Computed values

Within PBEsol, Pt3Zn3Sn2 (space group Pmm2) ([100] axis strained uniaxially by +1%) is found to have a density of electronic states g(E) within roughly 0.2 eV on either side of the Fermi level of 0.289 states/eV per atom, a strain-induced change in total energy of 0.192 meV per atom and a uniaxial stress (+ tensile, − compressive) of 0.491 GPa.
Within PBEsol, W3Fe (space group R-3m) is found to have a net spin moment of 0.5 μB/atom.